| Crystal | Case | Theory | Remark | d(Si–O) of the new bond in the product [Å] |
|---|---|---|---|---|
| amorphous HfO2 with 6.7 OH/nm² | reaction O-H* + Si3H8 → O-SiH2(SiH3)* + SiH4, 1.19 nm² supercell | r2SCAN+rVV10 | one patch of a glass that a learned potential made | 1.63 |